Simulation summary

[DFT-LDA] BaPtPb3 [I4mm]: calculated energy gap = 0.00 eV
[HSE06+D3(BJ)] NbMo2S4Se2 [P3m1]: calculated energy gap = 0.00 eV
[MACE-MPA-0 (machine-learned potential)] Al5P4As [R-3m]: cell volume per atom = 16.6 Å³ per atom
[r2SCAN+SOC] KLaS2 [R-3m]: harmonic average of the effective mass of holes over crystal directions = 0.849 m_e
[vdW-DF3-opt2] Ge2HfSiO8 [Pmmm]: harmonic average of the effective mass of holes over crystal directions = 1.766 m_e
[PBEsol+D3(BJ)] AgZn5 [F-43m]: average DOS within approximately ±0.2 eV of the Fermi level = 0.303 states/eV per atom
[GGA-PBEsol] BeCd5S2Te4 [P3m1]: minimum optical phonon frequency ω_min at the Γ point (imaginary modes negative) = 14.67 cm-1
[GGA-PBEsol] FeCuSbAsO6 [R3]: largest local spin magnetic moment μ_spin = 1.811 μ_B
[r2SCAN+D3(BJ)] InGeS3 [C2/m], at 1 GPa: electron band mass = 0.31 m_e
[vdW-DF3-opt2] BaLa4Y4 [I4/mmm]: cell volume per atom = 35.0 Å³ per atom
[HSE06 hybrid DFT] LaFe2Ga [P63/mmc], FM spin arrangement: net magnetic moment μ = 1.09 μ_B/atom
[r2SCAN meta-GGA] Ru3RhAl4 [Cmmm]: ΔEf = -0.86 eV/atom
[rev-vdW-DF2] BaTiP2 [R-3m]: cell volume per atom = 22.9 Å³ per atom
[GFN1-xTB (tight binding)] Pt7Ge [Fm-3m], +2% uniaxial strain along [110]: cell volume per atom = 16.3 Å³ per atom
[GGA-PBEsol] CaCdCu4O6 [Pmm2], +1% biaxial strain in the (001) plane, other dimensions held: reflectivity R(λ = 589 nm) = 26.14 %, 589 nm refractive index = 1.859, extinction coefficient k at 589 nm = 1.376, 193 nm refractive index = 1.725, extinction coefficient k at 193 nm = 1.092
[HSE06 hybrid DFT] Mn3Al2Sn [Cmmm] (remark: doubtful: it includes the strain energy of another functional's geometry): ΔEf = 0.13 eV/atom